DFT results

formula, symmetry, case, method, remark, result, measured
Ni2Cu3Ag, Amm2, -, PBE, doubtful: it includes the strain energy of another functional's geometry, ΔE_mix vs. I4/mmm NiCu2 and I4/mmm NiAg2 39.84 meV atom⁻¹, -
CoNiCu, I4mm, -, MACE-MPA-0 (machine-learned potential), -, K0 172 GPa, -
zinc-blende CdTe, F-43m, -, PBEsol, -, formation enthalpy -0.38 eV/atom, formation enthalpy = -22.1 kcal/mol (zincblende)
GdPtBi, F-43m, "Sb substituting for Bi, 1 in 8", PBE, -, computed E_LUMO − E_HOMO 0.000 eV, -
β-silicon nitride, P63/m, "oxygen-for-nitrogen substitution (ON) (site 1 of 2), 1 in 16", SCAN, doubtful: it includes the strain energy of another functional's geometry, ΔE_sub 1.60 eV, -
Ge5SSe2Te2, Cm, -, PBEsol, -, cell volume per atom 23.4 Å³/atom, -
Ca2Mg3In, R-3m, "gold-for-magnesium substitution (AuMg), 1 in 12", WC, -, DOS within ~0.4 eV of EF 0.588 states/eV per atom, -
Ba3Sr3Pb2O2, P-4m2, -, SevenNet-l3i5 (machine-learned potential), -, shear modulus (VRH average) 15.80 GPa; Hill Young's modulus EH 41.15 GPa; elastic constant C11 53.99 GPa; elastic constant C12 24.93 GPa; elastic constant C13 25.22 GPa; elastic constant C33 52.90 GPa, -